First-principles data

LaY5N6 (space group C2/m, no. 12), Sc-on-Y substitution (Sc_Y) (site 2 of 3), 1-in-20 replacement by PET-MAD-S 1.6 (machine-learned potential) => energy of substitution 0.1 eV
Ti3Co2Cu, (110) film, about 8 Å thick, with Ir for the outermost Co by DFT-LDA => electronic density of states near the Fermi level (within about 0.2 eV) 1.064 states/eV per atom, maximum local spin moment 0.008 Bohr magnetons
ordered Ba0.5Sr0.5RuIrO6 (space group C2, no. 5) by DFT (PBEsol) => magnetic moment per atom 0.1 Bohr magnetons per atom
Ag3Cu7 (space group R-3m, no. 166), Mn-on-Cu substitution (Mn_Cu) (site 1 of 4), with 14.3% manganese by r2SCAN meta-GGA => electronic density of states near the Fermi level (within about 0.4 eV) 0.336 states/eV per atom, spin polarization around the Fermi energy -16.14 %, net magnetic moment of the simulation cell (spin only) 3.964 Bohr magnetons, maximum local spin moment 3.825 Bohr magnetons